PBEsol (partly with r2SCAN force constants) + T-matrix and Boltzmann transport predicts that interstitial Al in 4H-SiC (P63mc) (4H polytype, charge +1, no free-carrier scattering, 1e20 defects/cm³, averaged over directions) (remark: the same calculation in r2SCAN missed its lab check on dopants that give free carriers; the defect's scattering is probably a little low; from a small supercell, whose images affect the defect strongly) has a lattice thermal conductivity at 200 K of 303 W/(m K), a lattice thermal conductivity at 400 K of 128 W/(m K) and a lattice thermal conductivity at 600 K of 87.2 W/(m K).
r2SCAN + T-matrix and Boltzmann transport gives nitrogen at the oxygen position (N(O)) in α-gallium sesquioxide (R-3c) (orientationally averaged, 1×10²⁰ cm⁻³ defects in the +5 charge state, N displaced on relaxation into an interstitial–vacancy-like pair, without phonon–carrier scattering) (remark: this method missed its lab check on dopants that give free carriers; the defect's scattering is probably a little low) a lattice thermal conductivity at 200 K of 14.7 W/(m K), a lattice thermal conductivity at 400 K of 8.32 W/(m K) and a lattice thermal conductivity at 600 K of 6.02 W/(m K).